{"compound": "Hf₀.₅Zr₀.₅O₂ (polar orthorhombic Pca2₁) doped with Sm on 18.8% of the cation sublattice and charge-balanced by vacancies on 4.69% of O sites", "system": "fully relaxed (zero stress), one Hf₁₃Zr₁₃Sm₆O₆₁ SQS realization, single ferroelectric domain, Voigt axes 1 ∥ long lattice vector and 3 ∥ P counted from fluorite", "method": "r²SCAN+rVV10", "remark": "not checked against measurements; the polar phase is strongly distorted; a more distorted form of the stress-free polar phase is lower", "piezoelectric tensor component e33 [C/m²]": -0.62, "piezoelectric tensor component e31 [C/m²]": 0.64, "piezoelectric tensor component e32 [C/m²]": -0.40, "piezoelectric tensor component e15 [C/m²]": 0.11, "piezoelectric tensor component e24 [C/m²]": 0.68}
{"compound": "(001) surface of brookite (Pbca) TiO2", "system": "long axis a, with water at a chemical potential of -1.0 eV from a free molecule's energy at 0 K, lowest termination found", "method": "r²SCAN+rVV10", "remark": "not checked against measurements", "water coverage [H2O per nm²]": 6.0}
{"compound": "gaseous Fe(chd)(CO)2", "system": "name: dicarbonyl(1,3-cyclohexadiene)iron", "method": "binary-encounter-Bethe (BEB) theory on Hartree-Fock orbitals with an ωB97M-V threshold", "remark": "not checked against measurements; its ionization threshold is unsure; Hartree-Fock's electronic state may differ from DFT's; a ground state's spin is unsure", "Maxwellian electron-impact ionization rate coefficient at Te = 2 eV [m³/s]": 8.5e-16, "Maxwellian electron-impact ionization rate coefficient at Te = 3 eV [m³/s]": 5e-15, "Maxwellian electron-impact ionization rate coefficient at Te = 5 eV [m³/s]": 2.7e-14, "Maxwellian electron-impact ionization rate coefficient at Te = 10 eV [m³/s]": 1.4e-13}
{"compound": "La-doped wurtzite Zn₀.₆₇Mg₀.₃₃O with La on 8.33% of cation sites and charge-compensating vacancies on 4.17% of cation sites", "system": "0 GPa, Zn₂₆Mg₁₆La₄O₄₈ quasirandom supercell, single configuration, one polar domain", "method": "LDA", "remark": "the same calculation in r2SCAN+rVV10 missed its lab check", "33 component of the piezoelectric strain tensor d [pm/V]": 19.1, "31 component of the piezoelectric strain tensor d [pm/V]": -9.3, "15 component of the piezoelectric strain tensor d [pm/V]": -22.9, "d33,f (clamped film, along c) [pm/V]": 8.54}